Computed values

compound  symmetry  case  theory  remark  substitutional energy [eV]
hafnium aluminum nitride (Hf3AlN)  Cmcm, No. 63  indium substituting for aluminum (InAl), 1/6 substitution  HSE06  -  0.58
stannite-type ZnCu2SiTe4  -  zirconium substituting for zinc (ZrZn), 1/5 substitution  r²SCAN+D3(BJ)  -  0.60
FeCo3Ni intermetallic  R3m, No. 160  chromium substituting for iron (CrFe), 1/7 substitution  PBEsol  doubtful  -0.09
fergusonite TaGdO4  C2/c, No. 15  zirconium substituting for gadolinium (ZrGd), 1/4 substitution  PBEsol  -  2.02
L12 Pd3Sn  Pm-3m  Pt substituting for Pd, 1 in 24  r²SCAN+rVV10  -  0.10
Ga5In3Te4Se4  Pm, No. 6  iodine substituting for selenium (ISe) (site 4 of 4), 1/8 substitution  PET-OMAD-S+D3(BJ) (machine-learned potential)  -  0.46
HfSn2S6  P-3m1  As substituting for S (site 1 of 3), 1 in 24  r²SCAN+rVV10  doubtful: it includes the strain energy of another functional's geometry  2.17
Rh3Ga5 intermetallic  P-1, No. 2  lead substituting for gallium (PbGa) (site 3 of 5), 1/20 substitution  r²SCAN+SOC  doubtful: it includes the strain energy of another functional's geometry  2.07